DFT results

transition-state theory on HSE06-D3(BJ) on r2SCAN+rVV10 geometries run on Cl₂/graphene (one molecule, free-standing sheet, one C6 ring missing, 6 rim C replaced by O) (remark: not checked against measurements; rough, by a factor of ten or more; no tunnelling) finished: log10 of the crossing frequency in s⁻¹ through a single pore from the gas at 1 bar, 25 °C = -3.2, log10 of the crossing frequency in s⁻¹ through a single pore from the gas at 1 bar, 400 °C = 1.4